DFT results

CoNiPt2 (#187) was studied in DFT-PBEsol (remark: doubtful: two programs disagree under PBEsol), where its net magnetic moment equals 0.82 μB/atom.
Mn2IrCo2PdGa2 (#115) (2 GPa) was studied in DFT-PBEsol, where its net magnetic moment equals 1.13 μB/atom.
Hf2FeIr3 (#65) was studied in r2SCAN+rVV10, where its net magnetic moment equals 0.49 μB/atom.
Co9AgCu2 (#2) (-1% (001) biaxial strain) was studied in DFT-r2SCAN, where its net magnetic moment equals 1.40 μB/atom.
trimanganese silicide (Mn3Si) (#221) was studied in TM, where its net magnetic moment equals 1.28 μB/atom.
Mn3Pt4Ni4 (#71) was studied in N12 (remark: not the ground state), where its net magnetic moment equals 1.03 μB/atom.
Within DFT-HSE06, La2Ni17 (#166) is found to have a net magnetic moment of 0.54 μB/atom.
NiGeO3 (R32) (R32 order with 75% unlike pairs) was studied in N12, where its net magnetic moment equals 0.40 μB/atom.
Within DFT-PBEsol, MgMnSe2 (P-4m2) (+2% biaxial strain in the (001) plane) is found to have a net magnetic moment of 1.25 μB/atom.
Within DFT (LDA), Fe8Al3 (#166) (FM) is found to have a net magnetic moment of 1.44 μB/atom.
TaIrCoZn (F-43m) was studied in MN12-SX, where its net magnetic moment equals 0.25 μB/atom.
Within DFT-r2SCAN, VReFe4 (#216) (+1% (001) biaxial strain) (remark: doubtful) is found to have a net magnetic moment of 1.72 μB/atom.